crystal  space group  case  method  result
Sc₄ZrN₅(011) slab  Immm, #71  terminated by half a plane of Sc over N, Sc, N and Zr and, on the other side, terminated by half a plane of Sc over N, Sc, N, Sc, N and Zr  r²SCAN  mean surface excess energy per unit area 2.17 J/m2; mean surface stress (fxx + fyy)/2 (tension positive) 1.0 N/m
C12H8CoN2O6  C2/c  (001) surface, ending in C over HN and, on the other side, ending in 3 O over C  r2SCAN+rVV10  mean surface excess energy per unit area 0.57 J/m2; depth of empty surface states below the conduction band minimum 0.23 eV; mean surface stress (fxx + fyy)/2 (tension positive) 0.4 N/m
ordered HgSe₀.₅S₀.₅(0001) slab  P3m1, #156  terminated by Hg over S and, on the other side, terminated by Se over Hg  r2SCAN+rVV10  mean surface excess energy per unit area 0.66 J/m2; mean surface stress (fxx + fyy)/2 (tension positive) -0.6 N/m
Nb₉MoO₂₅(001) slab  C2, #5  terminated by half a plane of O over half a plane of O and Mo and, on the other side, terminated by half a plane of O over Nb, O, half a plane of O and Nb  r2SCAN+U  mean surface excess energy per unit area 1.06 J/m2; mean surface stress (fxx + fyy)/2 (tension positive) 2.0 N/m
LaRh₃B₂(10-11) slab  P6/mmm, #191  terminated by Rh over B and, on the other side, terminated by B over LaRh₂  r²SCAN  mean surface excess energy per unit area 1.47 J/m2; mean surface stress (fxx + fyy)/2 (tension positive) 0.0 N/m
YScCu2As4  P4mm  (102) surface, ending in half a plane of As over Cu and, on the other side, ending in half a plane of As over ScCu  r²SCAN  mean surface excess energy per unit area 0.95 J/m2; mean surface stress (fxx + fyy)/2 (tension positive) 0.7 N/m
L10 NiZn(001) slab  -  terminated by Ni over Zn and, on the other side, terminated by Zn over Ni  r²SCAN  mean surface excess energy per unit area 2.17 J/m2; mean surface stress (fxx + fyy)/2 (tension positive) 2.0 N/m
Li₃Au(100) slab  Fm-3m, #225  terminated by 2 Li over LiAu and, on the other side, terminated by LiAu over 2 Li  r²SCAN  mean surface excess energy per unit area 0.69 J/m2; mean surface stress (fxx + fyy)/2 (tension positive) 0.7 N/m
Sc₃ZrCu₄(001) slab  P4/mmm, #123  terminated by Sc over Cu, Sc, Cu and Zr and, on the other side, terminated by Cu over Sc, Cu and Zr  r²SCAN  mean surface excess energy per unit area 1.76 J/m2; mean surface stress (fxx + fyy)/2 (tension positive) 1.0 N/m
Mn₂CoAl(111) slab  F-43m, #216  terminated by half a plane of Mn over Al and, on the other side, terminated by half a plane of Mn over Mn and Co  r²SCAN  mean surface excess energy per unit area 2.42 J/m2; mean surface stress (fxx + fyy)/2 (tension positive) 1.8 N/m
BeGeAs2  I-42d  (101) surface, ending in half a plane of As over Be  r²SCAN  mean surface excess energy per unit area 1.07 J/m2; depth of empty surface states below the conduction band minimum 0.67 eV; mean surface stress (fxx + fyy)/2 (tension positive) 2.5 N/m
YCu₂O₄(211) slab  I4₁/a, #88  terminated by Cu over O and, on the other side, terminated by O over YO₂  r²SCAN  mean surface excess energy per unit area 1.32 J/m2; mean surface stress (fxx + fyy)/2 (tension positive) 2.8 N/m
α-quartz-type boron arsenate(10-11) slab  -  terminated by half a plane of B over BO  r²SCAN  mean surface excess energy per unit area 0.93 J/m2; energy of occupied surface states above the valence band maximum 1.39 eV; depth of empty surface states below the conduction band minimum 0.26 eV; mean surface stress (fxx + fyy)/2 (tension positive) 0.1 N/m
Ba₆ZnAl(001) slab  I4/mmm, #139  terminated by Ba over Ba and, on the other side, terminated by 2 Ba over ZnAl  r²SCAN  mean surface excess energy per unit area 0.27 J/m2; mean surface stress (fxx + fyy)/2 (tension positive) 0.2 N/m
Zr₆RuTe₂(11-20) slab  P-62m, #189  terminated by Zr over 2 Zr and, on the other side, terminated by 2 Zr over RuTe₂  r²SCAN  mean surface excess energy per unit area 1.36 J/m2; mean surface stress (fxx + fyy)/2 (tension positive) 0.4 N/m
Li₂AgSn(111) slab  F-43m, #216  terminated by Li over Sn and, on the other side, terminated by Li over Ag  r²SCAN  mean surface excess energy per unit area 0.62 J/m2; mean surface stress (fxx + fyy)/2 (tension positive) -0.2 N/m